At the r2SCAN+U level, trigonal Cr₂ScBaO₈ (No. 164) shows an imaginary part of the dielectric constant due to interband transitions at 0.5 eV of 8.1, an imaginary part of the dielectric constant due to interband transitions at 0.75 eV of 0.61, an imaginary part of the dielectric constant due to interband transitions at 1 eV of 0.00, an imaginary part of the dielectric constant due to interband transitions at 1.25 eV of 0.00, an imaginary part of the dielectric constant due to interband transitions at 1.5 eV of 0.03 and an imaginary part of the dielectric constant due to interband transitions at 2 eV of 0.15. According to r2SCAN+U, tetragonal SnPtMnO₆ (No. 102) has a shear modulus G of 78.4 GPa, a Young's modulus of 211 GPa, a Poisson ratio (ν) of 0.35, a ρ of 7.97 g cm⁻³, a bulk modulus of 226 GPa and a universal anisotropy index (5G_V/G_R + K_V/K_R − 6) of 9.3.